{"compound": "AlHI2 adsorbed on Al-terminated D023-ZrAl3(110)", "method": "detailed balance with unit sticking on RPBE//rev-vdW-DF2", "remark": "the same calculation in rev-vdW-DF2 missed its lab check on binding energies", "lg(k_des/s⁻¹) at T = 200 °C": -0.6, "lg(k_des/s⁻¹) at T = 300 °C": 2.5, "lg(k_des/s⁻¹) at T = 400 °C": 4.7}
{"compound": "CH3OH adsorbed on Al/Ru-terminated RuAl(110)", "method": "detailed balance with unit sticking on r²SCAN+rVV10//rev-vdW-DF2", "remark": "the same calculation in rev-vdW-DF2 missed its lab check on binding energies; the slab's lower magnetic state isn't used", "lg(k_des/s⁻¹) at T = 200 °C": 8.0, "lg(k_des/s⁻¹) at T = 300 °C": 9.3, "lg(k_des/s⁻¹) at T = 400 °C": 10.2}